We ran rev-vdW-DF2 on the band of the C-C stretch of C bonded to two C and two Mo (mixed with the bend of CH bonded to two C and two Mo; C-C stretch of CH bonded to two C and Mo; one mode per cell) at the reacting site after the step C5H5* → C5H4* + H* (earlier: Cp is adsorbed alone) on bare Mo(110) (1.1 nm² cell) (remark: the product may have lower forms) and found that its average length of the stretching bonds is 1.453 angstrom.